We ran rev-vdW-DF2//r2SCAN+rVV10 on the reaction [C12H28NSi]* + HfCl4 → Cl* + [C12H28NSi]HfCl3* at a full inhibitor layer of (dimethylamino)dimethyl(octyl)silane (bound by SiMe2(nOct)(NMe2) → SiC12H28N* + ½ H2; 1.9 per nm²) on clean (0001) surface of ruthenium (1.57 nm² cell) (remark: not checked against measurements; an unconfirmed saddle) and found that its transition-state energy (relative to the separated reactants) is 0.61 eV and its activation barrier (from the adsorbed state) is 1.11 eV.

When the reaction Ru(tmm)(CO)3 → Ru(tmm)(CO)2* + CO (Ru(tmm)(CO)3 = tricarbonyl(trimethylenemethane)ruthenium) at a full inhibitor layer of butanethiol (bound by BuSH → C4H9S* + H*; 0.8 per nm²) on pristine amorphous HfO2 (1.19 nm² cell) is calculated with rev-vdW-DF2//r2SCAN+rVV10 (remark: not checked against measurements; from a constrained structure, not a true saddle; one patch of a glass that a learned potential made), the transition-state energy (relative to the separated reactants) is 1.11 eV, the activation barrier (from the adsorbed state) is 2.03 eV and the shift of the transition-state energy by the inhibitor (inhibited less uninhibited surface, each at its best site) is 0.68 eV.

We ran r2SCAN+rVV10 on the reaction HfCp(NMe2)3 → Hf(C5H5)(NMe2)2* + NMe2* (HfCp(NMe2)3 = (cyclopentadienyl)tris(dimethylamido)hafnium) at a full inhibitor layer of butanethiol (bound by BuSH → C4H9S* + ½ H2; 6.1 per nm²), less one molecule per cell, on clean (110) surface of tungsten (1.48 nm² cell) (remark: not checked against measurements; from a constrained structure, not a true saddle; the reference layer relaxed to a lower form) and found that its transition-state energy (relative to the separated reactants) is 5.37 eV, its activation barrier (from the adsorbed state) is 6.01 eV and its shift of the transition-state energy by the inhibitor (inhibited less uninhibited surface, each at its best site) is 8.34 eV.

When the reaction CCTBA → Co2(CO)5(C6H10)* + CO* (CCTBA = dicobalt hexacarbonyl tert-butylacetylene) at a full inhibitor layer of aniline (bound by aniline → C6H6N* + ½ H2; 5.4 per nm²) on clean (111) surface of copper (1.48 nm² cell) is calculated with r2SCAN+rVV10 (remark: not checked against measurements; a structure isn't fully relaxed; a surface atom is drawn up, over an unknown barrier; from a constrained structure, not a true saddle; its electronic state is in doubt), the transition-state energy (relative to the separated reactants) is 1.45 eV and the activation barrier (from the adsorbed state) is 2.12 eV.

We ran r2SCAN+rVV10 on the reaction [C8H17O3P]H* + Hf(NMe2)4 → [C8H17O3P]Hf(NMe2)3* + HNMe2 (Hf(NMe2)4 = tetrakis(dimethylamido)hafnium) at a full inhibitor layer of octylphosphonic acid (bound by OctPO3H2 + OH* → PC8H18O3* + H2O; 4.1 per nm²) on amorphous SiO2 with 4.1 OH per nm² (1.45 nm² cell) (remark: not checked against measurements; one patch of a glass that a learned potential made; the slab has a lower form) and found that its transition-state energy (relative to the separated reactants) is 1.02 eV and its activation barrier (from the adsorbed state) is 1.82 eV.

When the reaction [C7H8N]* + MoO2Cl2 → Cl* + [C7H8N]MoO2Cl at a full inhibitor layer of p-toluidine (bound by toluidine → C7H8N* + ½ H2; 5.6 per nm²) on bare (100) face of TiN (1.78 nm² cell) is calculated with rev-vdW-DF2//r2SCAN+rVV10 (remark: not checked against measurements; other bonds change too; the top may be a constrained point on the way into the layer), the transition-state energy (relative to the separated reactants) is 4.78 eV.

We ran optB88-vdW//r2SCAN+rVV10 on the reaction Ru(tmm)(CO)3 → C7H5O3Ru* + H* (by C-H scission, and then H2O leaves to the gas; Ru(tmm)(CO)3 = tricarbonyl(trimethylenemethane)ruthenium) at a full inhibitor layer of butanethiol (bound by BuSH + OH* → C4H9S* + H2O; 5.7 per nm²), less one molecule per cell, on wz-CoO(0001) with 5.7 bridging OH nm⁻², as a model of the native oxide on cobalt (1.40 nm² cell) (remark: not checked against measurements; from a constrained structure, not a true saddle; the highest top is that of the by-product's leaving; the true top may be higher; this method nearly closes the oxide's gap) and found that its transition-state energy (relative to the separated reactants) is 2.69 eV, its activation barrier (from the adsorbed state) is 3.35 eV and its energy of an earlier top, at which the bonds change (relative to the separated reactants) is 1.93 eV.